Relaxed structures from a DFT study of Mn at the coincidence interface of Mo(110) with TiN(001)

They can include metastable forms and reference structures, such as a clean host or a free molecule. Learned potentials proposed many of the starting structures, and made any amorphous part.

A periodic cell (MnMo70N40Ti40), relaxed in r2SCAN with the first 32 atoms held:
151
Lattice="8.1857 0 0 1.819 10.29 0 0 0 22.2019" pbc="T T T"
N 4.09 0.006 18.455
N 6.087 2.063 18.514
N 3.911 8.24 18.514
N 8.182 0.006 18.633
Ti 6.169 0.065 18.627
Ti 4.034 2.012 18.583
Ti 6.021 4.099 18.626
Ti 3.978 6.204 18.626
Ti 5.964 8.291 18.583
Ti 3.829 10.238 18.627
N 2.019 2.012 18.674
Ti 8.172 2.114 18.725
N 4.009 4.093 18.707
N 8.087 4.115 18.713
Ti 1.993 4.153 18.685
N 1.911 6.188 18.713
N 5.989 6.21 18.707
Ti 8.005 6.15 18.685
Ti 1.826 8.189 18.725
N 7.979 8.291 18.674
Mo 4.085 3.926 20.912
Mo 5.914 6.377 20.912
Mo 2.296 1.406 21.02
Mo 7.702 8.897 21.02
Mo 7.676 1.219 21.227
Mo 5.025 1.287 21.184
Mo 6.89 3.856 21.203
Mo 3.109 6.447 21.203
Mo 4.973 9.016 21.184
Mo 2.322 9.084 21.227
Mo 1.296 3.853 21.275
Mo 8.702 6.45 21.275
Mo 4.09 0.008 1.058
Mo 3.175 2.608 1.107
Mo 5.878 2.582 1.095
Mo 2.302 5.147 1.146
Mo 4.999 5.152 1.093
Mo 7.696 5.159 1.147
Mo 4.118 7.723 1.095
Mo 6.822 7.696 1.106
Mo 8.628 10.256 1.15
Mo 1.368 0.048 1.151
Mo 0.456 2.556 1.17
Mo 9.542 7.748 1.17
Mo 2.288 1.291 3.341
Mo 4.997 1.3 3.335
Mo 4.094 3.871 3.345
Mo 5.902 6.436 3.345
Mo 4.999 9.005 3.335
Mo 7.709 9.016 3.342
Mo 7.717 1.296 3.351
Mo 1.359 3.866 3.357
Mo 6.808 3.87 3.355
Mo 3.188 6.435 3.355
Mo 8.637 6.439 3.357
Mo 2.28 9.01 3.351
Mo 4.089 0.008 5.547
Mo 5.91 2.593 5.549
Mo 4.087 7.714 5.549
Mo 1.359 0.011 5.562
Mo 6.818 0.007 5.562
Mo 0.464 2.581 5.553
Mo 3.181 2.594 5.575
Mo 2.272 5.153 5.575
Mo 4.997 5.153 5.597
Mo 7.724 5.155 5.575
Mo 6.815 7.713 5.574
Mo 9.533 7.726 5.553
Mo 2.265 1.312 7.745
Mo 5.044 1.366 7.715
Mo 4.951 8.942 7.713
Mo 7.732 8.996 7.744
Mo 7.723 1.266 7.798
Mo 1.35 3.82 7.803
Mo 4.101 3.901 7.84
Mo 6.901 3.888 7.776
Mo 3.095 6.422 7.776
Mo 5.894 6.406 7.84
Mo 8.644 6.489 7.805
Mo 2.274 9.044 7.797
Mn 4.088 0.003 9.444
Mo 6.509 0.053 9.981
Mo 8.39 2.396 10.011
Mo 1.617 7.904 10.008
Mo 3.487 10.255 9.983
Mo 3.655 2.259 10.069
Mo 5.784 4.091 10.106
Mo 2.087 4.562 10.133
Mo 7.919 5.733 10.132
Mo 4.211 6.205 10.106
Mo 6.357 8.037 10.06
Ti 4.09 0.004 12.025
N 6.152 0.012 12.142
Ti 6.085 2.068 12.14
Ti 3.915 8.232 12.139
N 3.848 10.289 12.142
Ti 8.183 0.005 12.189
Ti 1.977 2.087 12.172
N 4.019 2.066 12.185
N 8.133 2.081 12.204
N 1.867 8.221 12.204
N 5.982 8.234 12.181
Ti 8.024 8.214 12.171
N 1.954 4.147 12.292
Ti 3.99 4.146 12.271
N 6.035 4.101 12.262
Ti 8.093 4.109 12.264
Ti 1.906 6.194 12.262
N 3.966 6.199 12.263
Ti 6.01 6.155 12.268
N 8.047 6.154 12.291
N 4.091 0.005 14.241
Ti 2.041 -0.001 14.265
Ti 6.139 0.012 14.266
N 8.183 0.005 14.308
Ti 4.035 2.048 14.296
N 1.995 2.06 14.336
N 6.088 2.058 14.289
Ti 8.14 2.064 14.318
Ti 1.859 8.237 14.317
N 3.912 8.243 14.289
N 8.003 8.241 14.334
Ti 5.964 8.253 14.294
Ti 1.956 4.124 14.384
N 3.998 4.12 14.379
Ti 6.04 4.106 14.361
N 8.089 4.122 14.382
N 1.91 6.179 14.381
Ti 3.959 6.195 14.361
N 6.001 6.181 14.379
Ti 8.043 6.178 14.384
N 2.041 0.005 16.449
Ti 4.089 0.006 16.441
N 6.139 0.007 16.448
Ti 8.183 0.006 16.479
Ti 1.99 2.051 16.519
N 4.043 2.06 16.454
Ti 6.098 2.051 16.464
N 8.141 2.058 16.494
N 1.95 4.118 16.543
Ti 3.994 4.113 16.532
N 6.048 4.122 16.507
Ti 8.099 4.108 16.518
Ti 1.899 6.194 16.519
N 3.951 6.18 16.507
Ti 6.006 6.189 16.532
N 8.049 6.184 16.543
N 1.858 8.244 16.494
N 5.956 8.242 16.453
Ti 3.9 8.251 16.462
Ti 8.009 8.252 16.518

A periodic cell (MnMo70N40Ti40, net moment 0.5 μB), relaxed in r2SCAN with the first 32 atoms held:
151
Lattice="8.1857 0 0 1.819 10.29 0 0 0 22.2019" pbc="T T T"
N 4.09 0.006 18.455
N 6.087 2.063 18.514
N 3.911 8.24 18.514
N 8.182 0.006 18.633
Ti 6.169 0.065 18.627
Ti 4.034 2.012 18.583
Ti 6.021 4.099 18.626
Ti 3.978 6.204 18.626
Ti 5.964 8.291 18.583
Ti 3.829 10.238 18.627
N 2.019 2.012 18.674
Ti 8.172 2.114 18.725
N 4.009 4.093 18.707
N 8.087 4.115 18.713
Ti 1.993 4.153 18.685
N 1.911 6.188 18.713
N 5.989 6.21 18.707
Ti 8.005 6.15 18.685
Ti 1.826 8.189 18.725
N 7.979 8.291 18.674
Mo 4.085 3.926 20.912
Mo 5.914 6.377 20.912
Mo 2.296 1.406 21.02
Mo 7.702 8.897 21.02
Mo 7.676 1.219 21.227
Mo 5.025 1.287 21.184
Mo 6.89 3.856 21.203
Mo 3.109 6.447 21.203
Mo 4.973 9.016 21.184
Mo 2.322 9.084 21.227
Mo 1.296 3.853 21.275
Mo 8.702 6.45 21.275
Mo 5.887 2.546 1.095
Mo 3.182 2.569 1.105
Mo 2.309 5.109 1.149
Mo 5.003 5.114 1.091
Mo 4.124 7.686 1.089
Mo 6.826 7.657 1.106
Mo 5.914 10.261 1.059
Mo 1.373 0.008 1.157
Mo 0.463 2.515 1.163
Mo 7.7 5.119 1.152
Mo 1.362 7.709 1.167
Mo 8.633 10.216 1.151
Mo 2.296 1.22 3.337
Mo 5.005 1.222 3.338
Mo 4.113 3.791 3.345
Mo 6.827 3.798 3.346
Mo 3.2 6.365 3.348
Mo 5.909 6.367 3.345
Mo 5.02 8.931 3.34
Mo 7.722 8.934 3.334
Mo 7.725 1.224 3.357
Mo 1.376 3.787 3.354
Mo 8.65 6.364 3.361
Mo 2.296 8.937 3.352
Mo 7.742 5.045 5.55
Mo 3.195 10.184 5.549
Mo 5.912 10.166 5.534
Mo 0.473 2.472 5.563
Mo 3.2 2.483 5.576
Mo 5.918 2.469 5.559
Mo 2.307 5.036 5.556
Mo 5.022 5.044 5.59
Mo 1.366 7.623 5.559
Mo 4.105 7.615 5.561
Mo 6.829 7.604 5.586
Mo 8.656 10.17 5.559
Mo 4.978 1.044 7.671
Mo 7.775 1.115 7.745
Mo 3.16 6.278 7.747
Mo 8.735 6.304 7.744
Mo 2.301 1.167 7.789
Mo 1.385 3.687 7.812
Mo 4.137 3.75 7.811
Mo 6.909 3.776 7.752
Mo 5.928 6.298 7.835
Mo 4.944 8.829 7.817
Mo 7.714 8.813 7.831
Mo 2.282 8.909 7.791
Mn 5.916 2.172 9.452
Mo 3.534 2.257 9.978
Mo 8.383 2.386 9.996
Mo 3.58 10.126 9.968
Mo 8.36 10.194 9.986
Mo 2.139 4.626 10.069
Mo 7.748 6.17 10.113
Mo 4.124 6.507 10.121
Mo 1.693 7.882 10.073
Mo 6.117 8.315 10.107
Mo 5.783 4.385 10.181
Ti 4.069 0.081 12.081
N 6.133 0.069 12.147
Ti 8.178 0.062 12.146
N 3.994 2.133 12.147
Ti 6.066 2.124 12.057
N 2.018 0.067 12.177
Ti 1.956 2.136 12.2
N 8.117 2.144 12.162
Ti 3.958 4.213 12.198
Ti 8.073 4.199 12.178
N 1.841 8.28 12.237
Ti 3.884 8.322 12.214
N 5.941 8.327 12.245
Ti 7.985 8.284 12.227
N 1.926 4.216 12.25
N 6.007 4.186 12.266
Ti 1.885 6.246 12.275
N 8.015 6.235 12.28
N 3.93 6.273 12.296
Ti 5.973 6.268 12.295
N 4.075 0.061 14.25
Ti 2.025 0.053 14.299
Ti 6.126 0.066 14.281
N 8.165 0.058 14.304
N 1.98 2.112 14.327
Ti 4.022 2.105 14.286
N 6.072 2.108 14.268
Ti 8.12 2.116 14.28
Ti 6.023 4.151 14.34
Ti 1.839 8.288 14.341
N 3.892 8.287 14.329
Ti 5.944 8.306 14.33
Ti 1.937 4.171 14.363
N 3.979 4.165 14.36
N 8.072 4.165 14.351
N 1.888 6.228 14.385
Ti 3.939 6.231 14.377
N 5.984 6.226 14.389
Ti 8.026 6.216 14.379
N 7.986 8.287 14.352
Ti 4.083 0.033 16.443
N 2.031 0.031 16.456
N 6.132 0.031 16.45
Ti 8.173 0.037 16.493
Ti 1.98 2.08 16.497
N 4.036 2.084 16.452
Ti 6.091 2.076 16.459
N 8.13 2.084 16.485
N 1.941 4.141 16.531
Ti 3.986 4.132 16.542
N 6.04 4.143 16.498
Ti 8.089 4.128 16.521
Ti 1.89 6.208 16.52
N 3.942 6.2 16.514
Ti 5.998 6.206 16.534
N 8.04 6.204 16.54
N 1.849 8.267 16.507
Ti 3.887 8.274 16.466
N 5.948 8.264 16.467
Ti 8.004 8.274 16.511

A periodic cell (MnMo69N40Ti40, net moment 2.9 μB), relaxed in r2SCAN with the first 32 atoms held:
150
Lattice="8.1857 0 0 1.819 10.29 0 0 0 22.2019" pbc="T T T"
N 4.09 0.006 18.455
N 6.087 2.063 18.514
N 3.911 8.24 18.514
N 8.182 0.006 18.633
Ti 6.169 0.065 18.627
Ti 4.034 2.012 18.583
Ti 6.021 4.099 18.626
Ti 3.978 6.204 18.626
Ti 5.964 8.291 18.583
Ti 3.829 10.238 18.627
N 2.019 2.012 18.674
Ti 8.172 2.114 18.725
N 4.009 4.093 18.707
N 8.087 4.115 18.713
Ti 1.993 4.153 18.685
N 1.911 6.188 18.713
N 5.989 6.21 18.707
Ti 8.005 6.15 18.685
Ti 1.826 8.189 18.725
N 7.979 8.291 18.674
Mo 4.085 3.926 20.912
Mo 5.914 6.377 20.912
Mo 2.296 1.406 21.02
Mo 7.702 8.897 21.02
Mo 7.676 1.219 21.227
Mo 5.025 1.287 21.184
Mo 6.89 3.856 21.203
Mo 3.109 6.447 21.203
Mo 4.973 9.016 21.184
Mo 2.322 9.084 21.227
Mo 1.296 3.853 21.275
Mo 8.702 6.45 21.275
Mo 4.094 0.006 1.071
Mo 3.18 2.605 1.119
Mo 5.883 2.581 1.105
Mo 5.003 5.151 1.1
Mo 4.121 7.724 1.104
Mo 6.824 7.699 1.118
Mo 1.372 0.046 1.166
Mo 0.462 2.555 1.178
Mo 2.307 5.147 1.155
Mo 7.699 5.159 1.157
Mo 9.543 7.75 1.179
Mo 8.632 10.257 1.163
Mo 2.296 1.289 3.361
Mo 5.002 1.296 3.363
Mo 7.722 1.295 3.376
Mo 1.365 3.862 3.374
Mo 4.104 3.865 3.362
Mo 6.814 3.869 3.365
Mo 3.195 6.436 3.366
Mo 5.906 6.444 3.365
Mo 8.645 6.443 3.371
Mo 2.288 9.012 3.378
Mo 5.011 9.008 3.368
Mo 7.717 9.015 3.366
Mo 1.374 0.013 5.596
Mo 4.099 0.003 5.592
Mo 6.815 0.003 5.601
Mo 0.468 2.575 5.576
Mo 3.198 2.587 5.607
Mo 5.912 2.579 5.583
Mo 2.29 5.155 5.579
Mo 5.009 5.159 5.609
Mo 7.727 5.154 5.584
Mo 4.112 7.734 5.592
Mo 6.828 7.717 5.614
Mo 9.545 7.728 5.585
Mo 2.302 1.291 7.8
Mo 7.741 1.269 7.814
Mo 1.353 3.831 7.801
Mo 4.103 3.889 7.841
Mo 6.898 3.888 7.778
Mo 3.124 6.425 7.779
Mo 8.678 6.465 7.8
Mo 2.275 9.035 7.804
Mo 4.984 8.986 7.837
Mo 7.72 8.985 7.835
Mo 5.045 1.344 7.857
Mo 5.906 6.417 7.87
Mo 6.42 0.16 9.935
Mo 3.735 2.031 10.035
Mo 8.35 2.452 9.995
Mo 1.71 7.86 10.005
Mo 3.581 10.176 9.969
Mo 5.741 4.047 10.084
Mo 2.195 4.506 10.095
Mo 7.817 5.816 10.076
Mo 4.226 6.227 10.093
Mn 6.099 8.245 10.116
Ti 4.084 0.01 12.074
N 6.142 0.006 12.141
Ti 8.172 0.007 12.095
Ti 1.989 2.084 12.122
Ti 6.085 2.057 12.12
Ti 7.993 8.224 12.131
N 2.019 0.002 12.162
N 4.023 2.051 12.203
N 8.14 2.078 12.186
Ti 3.989 4.125 12.213
Ti 8.089 4.118 12.195
Ti 1.893 6.19 12.201
Ti 6.002 6.173 12.214
N 8.033 6.167 12.249
N 1.847 8.229 12.185
Ti 3.906 8.241 12.151
N 5.964 8.246 12.167
N 1.953 4.142 12.265
N 6.031 4.099 12.251
N 3.955 6.197 12.26
N 4.086 0.006 14.238
Ti 2.035 0.003 14.265
Ti 6.136 0.008 14.261
N 8.178 0.006 14.278
Ti 4.035 2.049 14.297
N 1.991 2.063 14.312
N 6.088 2.058 14.278
Ti 8.138 2.064 14.3
Ti 6.035 4.108 14.341
N 8.086 4.122 14.35
Ti 3.955 6.191 14.345
Ti 8.036 6.178 14.348
Ti 1.851 8.239 14.291
N 3.901 8.243 14.286
Ti 5.955 8.249 14.296
N 8 8.239 14.304
Ti 1.954 4.126 14.356
N 3.993 4.121 14.357
N 1.903 6.181 14.354
N 5.996 6.179 14.353
N 2.037 0.008 16.441
Ti 4.087 0.006 16.437
N 6.138 0.005 16.438
N 4.04 2.061 16.45
N 5.954 8.241 16.449
Ti 8.18 0.006 16.485
Ti 1.985 2.055 16.509
Ti 6.099 2.051 16.456
N 8.138 2.058 16.483
N 1.947 4.119 16.528
Ti 3.99 4.115 16.532
N 6.046 4.122 16.495
Ti 8.097 4.11 16.508
Ti 1.896 6.191 16.511
N 3.948 6.18 16.496
Ti 6.005 6.187 16.531
N 8.047 6.183 16.524
N 1.855 8.244 16.481
Ti 3.895 8.249 16.454
Ti 8.009 8.249 16.508

A periodic cell (MnMo69N40Ti40, net moment 2.6 μB), relaxed in r2SCAN with the first 32 atoms held:
150
Lattice="8.1857 0 0 1.819 10.29 0 0 0 22.2019" pbc="T T T"
N 4.09 0.006 18.455
N 6.087 2.063 18.514
N 3.911 8.24 18.514
N 8.182 0.006 18.633
Ti 6.169 0.065 18.627
Ti 4.034 2.012 18.583
Ti 6.021 4.099 18.626
Ti 3.978 6.204 18.626
Ti 5.964 8.291 18.583
Ti 3.829 10.238 18.627
N 2.019 2.012 18.674
Ti 8.172 2.114 18.725
N 4.009 4.093 18.707
N 8.087 4.115 18.713
Ti 1.993 4.153 18.685
N 1.911 6.188 18.713
N 5.989 6.21 18.707
Ti 8.005 6.15 18.685
Ti 1.826 8.189 18.725
N 7.979 8.291 18.674
Mo 4.085 3.926 20.912
Mo 5.914 6.377 20.912
Mo 2.296 1.406 21.02
Mo 7.702 8.897 21.02
Mo 7.676 1.219 21.227
Mo 5.025 1.287 21.184
Mo 6.89 3.856 21.203
Mo 3.109 6.447 21.203
Mo 4.973 9.016 21.184
Mo 2.322 9.084 21.227
Mo 1.296 3.853 21.275
Mo 8.702 6.45 21.275
Mo 4.089 0.005 1.073
Mo 3.174 2.604 1.121
Mo 5.878 2.581 1.104
Mo 4.998 5.149 1.103
Mo 4.115 7.721 1.106
Mo 6.818 7.698 1.119
Mo 1.368 0.047 1.167
Mo 0.454 2.553 1.178
Mo 2.3 5.146 1.158
Mo 7.695 5.16 1.159
Mo 9.539 7.75 1.18
Mo 8.627 10.254 1.165
Mo 2.284 1.287 3.366
Mo 4.991 1.292 3.364
Mo 7.713 1.294 3.38
Mo 1.357 3.861 3.375
Mo 4.095 3.862 3.364
Mo 6.802 3.868 3.376
Mo 3.186 6.434 3.369
Mo 5.897 6.438 3.368
Mo 8.632 6.442 3.373
Mo 2.279 9.008 3.382
Mo 5.002 9.005 3.366
Mo 7.713 9.01 3.371
Mo 1.365 0.007 5.598
Mo 4.085 0.005 5.584
Mo 6.803 0.002 5.6
Mo 0.456 2.57 5.587
Mo 3.187 2.582 5.61
Mo 5.899 2.576 5.587
Mo 2.265 5.142 5.569
Mo 4.978 5.161 5.635
Mo 7.715 5.151 5.587
Mo 1.369 7.713 5.602
Mo 4.095 7.717 5.593
Mo 6.807 7.715 5.607
Mo 2.286 1.293 7.8
Mo 7.73 1.283 7.81
Mo 1.359 3.858 7.803
Mo 4.094 3.877 7.839
Mo 6.891 3.877 7.787
Mn 3.09 6.44 7.777
Mo 8.666 6.484 7.804
Mo 2.256 9.05 7.809
Mo 7.703 8.995 7.8
Mo 5.019 1.315 7.855
Mo 5.907 6.384 7.854
Mo 4.938 8.918 7.852
Mo 6.401 0.145 9.963
Mo 3.741 2.038 10.029
Mo 8.367 2.445 9.995
Mo 1.664 7.859 9.974
Mo 6.249 8.274 10.027
Mo 3.622 10.146 9.961
Mo 5.718 4.052 10.071
Mo 2.216 4.519 10.088
Mo 7.816 5.796 10.072
Mo 4.218 6.277 10.061
Ti 4.09 0.008 12.046
Ti 8.186 0.006 12.085
Ti 1.999 2.085 12.119
Ti 6.09 2.062 12.115
Ti 3.911 8.249 12.113
Ti 8.004 8.22 12.107
N 2.031 0.007 12.169
N 6.152 0.012 12.164
N 4.031 2.054 12.2
N 8.15 2.078 12.183
Ti 3.995 4.135 12.199
N 6.037 4.103 12.244
Ti 8.1 4.118 12.184
Ti 1.903 6.194 12.196
N 3.968 6.209 12.235
Ti 6.006 6.173 12.207
N 1.853 8.23 12.179
N 5.971 8.253 12.199
N 1.961 4.144 12.26
N 8.042 6.163 12.252
N 4.091 0.008 14.239
Ti 2.037 0.003 14.272
Ti 6.144 0.013 14.269
N 8.183 0.008 14.275
N 1.997 2.065 14.31
Ti 4.04 2.051 14.294
N 6.093 2.062 14.276
Ti 8.143 2.065 14.291
N 3.999 4.124 14.349
Ti 6.04 4.111 14.337
N 8.092 4.124 14.346
N 1.909 6.183 14.348
Ti 3.963 6.196 14.334
N 6.001 6.183 14.35
Ti 8.04 6.177 14.348
Ti 1.855 8.242 14.292
N 3.908 8.244 14.277
N 8.004 8.24 14.305
Ti 5.962 8.255 14.29
Ti 1.96 4.128 14.354
N 2.04 0.008 16.441
Ti 4.089 0.007 16.438
N 6.14 0.006 16.44
N 4.043 2.062 16.448
N 5.956 8.242 16.447
Ti 8.183 0.007 16.482
Ti 1.988 2.056 16.506
Ti 6.102 2.054 16.455
N 8.141 2.06 16.48
N 1.95 4.12 16.526
Ti 3.993 4.117 16.528
N 6.049 4.123 16.493
Ti 8.1 4.112 16.507
Ti 1.899 6.192 16.504
N 3.951 6.181 16.492
Ti 6.007 6.188 16.524
N 8.049 6.184 16.523
N 1.858 8.245 16.479
Ti 8.012 8.249 16.507
Ti 3.896 8.25 16.455

A periodic cell (MnMo69N40Ti40, net moment 2.4 μB), relaxed in r2SCAN with the first 32 atoms held:
150
Lattice="8.1857 0 0 1.819 10.29 0 0 0 22.2019" pbc="T T T"
N 4.09 0.006 18.455
N 6.087 2.063 18.514
N 3.911 8.24 18.514
N 8.182 0.006 18.633
Ti 6.169 0.065 18.627
Ti 4.034 2.012 18.583
Ti 6.021 4.099 18.626
Ti 3.978 6.204 18.626
Ti 5.964 8.291 18.583
Ti 3.829 10.238 18.627
N 2.019 2.012 18.674
Ti 8.172 2.114 18.725
N 4.009 4.093 18.707
N 8.087 4.115 18.713
Ti 1.993 4.153 18.685
N 1.911 6.188 18.713
N 5.989 6.21 18.707
Ti 8.005 6.15 18.685
Ti 1.826 8.189 18.725
N 7.979 8.291 18.674
Mo 4.085 3.926 20.912
Mo 5.914 6.377 20.912
Mo 2.296 1.406 21.02
Mo 7.702 8.897 21.02
Mo 7.676 1.219 21.227
Mo 5.025 1.287 21.184
Mo 6.89 3.856 21.203
Mo 3.109 6.447 21.203
Mo 4.973 9.016 21.184
Mo 2.322 9.084 21.227
Mo 1.296 3.853 21.275
Mo 8.702 6.45 21.275
Mo 4.092 -0.001 1.073
Mo 3.18 2.596 1.119
Mo 5.883 2.572 1.108
Mo 5.003 5.142 1.101
Mo 4.121 7.714 1.105
Mo 6.824 7.69 1.119
Mo 1.372 0.038 1.167
Mo 0.462 2.544 1.178
Mo 2.306 5.136 1.156
Mo 7.7 5.15 1.159
Mo 9.544 7.74 1.179
Mo 8.631 10.247 1.166
Mo 2.294 1.27 3.367
Mo 5 1.276 3.368
Mo 7.722 1.277 3.383
Mo 1.368 3.843 3.376
Mo 4.101 3.849 3.37
Mo 6.814 3.846 3.365
Mo 3.195 6.418 3.365
Mo 5.908 6.423 3.366
Mo 8.643 6.424 3.373
Mo 2.288 8.996 3.377
Mo 5.015 8.987 3.373
Mo 7.715 8.999 3.363
Mo 0.469 2.546 5.587
Mo 3.2 2.557 5.611
Mo 5.911 2.555 5.591
Mo 2.273 5.135 5.596
Mo 5.004 5.13 5.607
Mo 7.728 5.124 5.58
Mo 1.365 7.712 5.563
Mo 4.103 7.695 5.59
Mo 6.835 7.683 5.631
Mo 3.196 10.273 5.602
Mo 5.92 10.268 5.591
Mo 8.631 10.264 5.613
Mn 8.69 6.406 7.725
Mo 2.294 1.249 7.806
Mo 7.737 1.234 7.811
Mo 1.364 3.784 7.808
Mo 4.102 3.879 7.842
Mo 6.922 3.878 7.779
Mo 3.102 6.388 7.784
Mo 5.912 6.377 7.838
Mo 4.965 8.919 7.85
Mo 7.708 8.949 7.835
Mo 2.249 8.972 7.81
Mo 5.042 1.318 7.868
Mo 6.385 0.146 9.963
Mo 3.734 2.053 10.019
Mo 8.346 2.451 9.987
Mo 7.769 5.974 10.036
Mo 1.624 7.832 10.011
Mo 3.59 10.136 9.959
Mo 5.758 4.073 10.073
Mo 2.18 4.534 10.074
Mo 4.27 6.297 10.063
Mo 6.221 8.307 10.061
Ti 4.08 0.032 12.066
Ti 8.174 0.021 12.093
Ti 1.987 2.097 12.11
Ti 6.085 2.077 12.112
Ti 7.995 8.239 12.137
Ti 3.899 8.259 12.127
N 2.02 0.019 12.166
N 6.143 0.029 12.168
N 4.022 2.071 12.197
N 8.141 2.094 12.18
Ti 3.985 4.149 12.186
N 6.03 4.118 12.241
Ti 8.088 4.141 12.168
N 1.95 4.158 12.25
Ti 1.898 6.202 12.182
N 3.959 6.217 12.248
Ti 5.997 6.19 12.197
N 8.029 6.18 12.243
N 1.845 8.243 12.188
N 5.96 8.274 12.216
N 4.084 0.02 14.245
Ti 2.03 0.016 14.275
Ti 6.138 0.025 14.275
N 8.177 0.019 14.277
N 1.99 2.076 14.305
Ti 4.034 2.065 14.293
N 6.087 2.074 14.273
Ti 8.138 2.079 14.288
Ti 1.953 4.137 14.345
N 3.992 4.133 14.346
Ti 6.034 4.122 14.333
N 8.085 4.133 14.338
N 1.902 6.193 14.346
Ti 3.952 6.203 14.342
N 5.995 6.192 14.348
Ti 1.851 8.251 14.297
N 3.902 8.254 14.283
Ti 5.954 8.264 14.296
N 7.997 8.25 14.312
Ti 8.036 6.185 14.354
N 2.037 0.014 16.444
Ti 4.087 0.013 16.437
N 6.137 0.013 16.442
N 4.04 2.068 16.447
N 5.953 8.247 16.45
Ti 8.18 0.013 16.482
Ti 1.985 2.062 16.506
Ti 6.098 2.061 16.455
N 8.138 2.065 16.479
N 1.946 4.126 16.521
Ti 3.99 4.122 16.529
N 6.046 4.129 16.491
Ti 8.097 4.117 16.505
Ti 1.896 6.196 16.508
N 3.947 6.186 16.494
Ti 6.004 6.192 16.528
N 8.046 6.189 16.524
N 1.855 8.25 16.481
Ti 3.893 8.255 16.455
Ti 8.009 8.254 16.504

A periodic cell (MnMo69N40Ti40, net moment 3 μB), relaxed in r2SCAN with the first 32 atoms held:
150
Lattice="8.1857 0 0 1.819 10.29 0 0 0 22.2019" pbc="T T T"
N 4.09 0.006 18.455
N 6.087 2.063 18.514
N 3.911 8.24 18.514
N 8.182 0.006 18.633
Ti 6.169 0.065 18.627
Ti 4.034 2.012 18.583
Ti 6.021 4.099 18.626
Ti 3.978 6.204 18.626
Ti 5.964 8.291 18.583
Ti 3.829 10.238 18.627
N 2.019 2.012 18.674
Ti 8.172 2.114 18.725
N 4.009 4.093 18.707
N 8.087 4.115 18.713
Ti 1.993 4.153 18.685
N 1.911 6.188 18.713
N 5.989 6.21 18.707
Ti 8.005 6.15 18.685
Ti 1.826 8.189 18.725
N 7.979 8.291 18.674
Mo 4.085 3.926 20.912
Mo 5.914 6.377 20.912
Mo 2.296 1.406 21.02
Mo 7.702 8.897 21.02
Mo 7.676 1.219 21.227
Mo 5.025 1.287 21.184
Mo 6.89 3.856 21.203
Mo 3.109 6.447 21.203
Mo 4.973 9.016 21.184
Mo 2.322 9.084 21.227
Mo 1.296 3.853 21.275
Mo 8.702 6.45 21.275
Mo 4.091 0.005 1.071
Mo 3.178 2.603 1.117
Mo 5.881 2.579 1.104
Mo 5.001 5.149 1.102
Mo 4.12 7.72 1.102
Mo 6.823 7.696 1.119
Mo 1.37 0.044 1.166
Mo 0.459 2.553 1.178
Mo 2.304 5.144 1.158
Mo 7.697 5.157 1.157
Mo 9.542 7.748 1.177
Mo 8.63 10.255 1.162
Mo 2.29 1.286 3.362
Mo 4.997 1.291 3.364
Mo 7.717 1.291 3.379
Mo 1.363 3.858 3.373
Mo 4.102 3.862 3.365
Mo 6.812 3.865 3.372
Mo 3.19 6.434 3.369
Mo 5.905 6.437 3.365
Mo 8.637 6.437 3.377
Mo 2.284 9.006 3.375
Mo 5.008 9.004 3.364
Mo 7.715 9.01 3.365
Mo 1.37 -0.001 5.595
Mo 4.097 0 5.58
Mo 0.463 2.568 5.582
Mo 3.191 2.58 5.605
Mo 5.907 2.577 5.591
Mo 2.279 5.146 5.58
Mo 7.725 5.146 5.595
Mo 5.006 5.15 5.616
Mo 4.101 7.716 5.587
Mo 6.81 7.713 5.614
Mo 9.535 7.72 5.59
Mo 8.633 10.287 5.6
Mo 2.297 1.286 7.796
Mo 7.738 1.259 7.807
Mo 1.347 3.817 7.801
Mo 4.091 3.896 7.832
Mo 6.89 3.863 7.812
Mo 3.097 6.416 7.776
Mo 8.661 6.456 7.81
Mo 2.271 9.031 7.813
Mo 7.712 8.996 7.805
Mo 5.037 1.331 7.855
Mo 5.921 6.402 7.876
Mo 4.966 8.965 7.854
Mo 6.402 0.146 9.96
Mo 3.74 2.048 10.026
Mo 8.362 2.436 9.995
Mo 1.653 7.876 9.992
Mo 6.255 8.251 10.021
Mo 3.604 10.149 9.963
Mo 5.686 4.033 10.079
Mo 2.191 4.518 10.083
Mn 7.826 5.859 10.143
Mo 4.237 6.284 10.082
Ti 4.092 0.009 12.041
Ti 8.182 0.011 12.092
Ti 1.994 2.088 12.121
Ti 6.092 2.066 12.114
Ti 3.912 8.249 12.124
Ti 8.004 8.228 12.144
N 2.03 0.008 12.165
N 6.15 0.017 12.163
N 4.027 2.054 12.203
N 8.146 2.085 12.184
Ti 3.991 4.139 12.199
N 6.033 4.106 12.24
Ti 8.09 4.129 12.206
Ti 1.897 6.196 12.197
Ti 6.013 6.167 12.217
N 8.031 6.162 12.241
N 1.853 8.235 12.187
N 5.972 8.253 12.197
N 1.958 4.148 12.255
N 3.964 6.209 12.253
N 4.089 0.009 14.239
Ti 2.037 0.004 14.27
Ti 6.14 0.015 14.272
N 8.181 0.009 14.277
N 1.994 2.067 14.31
Ti 4.037 2.051 14.294
N 6.091 2.063 14.277
Ti 8.142 2.066 14.297
Ti 1.956 4.13 14.348
N 3.996 4.124 14.348
Ti 6.036 4.113 14.335
N 8.089 4.121 14.342
Ti 3.955 6.197 14.341
Ti 1.855 8.243 14.297
N 3.907 8.245 14.281
N 8.001 8.242 14.312
Ti 5.958 8.254 14.29
N 1.906 6.184 14.352
N 5.997 6.184 14.352
Ti 8.041 6.18 14.367
N 2.039 0.009 16.442
Ti 4.088 0.009 16.44
N 6.139 0.008 16.441
N 4.042 2.063 16.448
N 5.954 8.243 16.447
Ti 8.182 0.008 16.484
Ti 1.988 2.056 16.508
Ti 6.099 2.055 16.456
N 8.14 2.06 16.482
N 1.948 4.12 16.523
Ti 3.992 4.117 16.531
N 6.047 4.124 16.492
Ti 8.098 4.111 16.503
Ti 1.898 6.192 16.51
N 3.949 6.181 16.496
Ti 6.004 6.188 16.527
N 8.048 6.184 16.532
N 1.857 8.245 16.482
Ti 8.01 8.249 16.502
Ti 3.896 8.251 16.456
